DFT results

Formula, Space group, Theory, Enthalpy of formation [eV atom⁻¹]
Sc3Mg2Pd2, C2/m, r²SCAN, -0.5